r²SCAN run on excess Au atom in non-crystalline Ta₂N, starting positions at the largest voids, after relaxation, mean over sites (remark: this method missed its lab check; a learned potential made the glass; other atoms move most in some hops; an estimate, as the glass settled further at some sites; some hops don't start from their lowest state; single hops understate the barrier to diffusion) finished: solution energy at the easiest hop's saddle (against bulk Au) = 2.36 eV